{"formula": "I41/a CaMoO4(112) on Fd-3m Si(111), fit 2", "xc": "r²SCAN+rVV10", "shortest distance across [Å]": 1.70}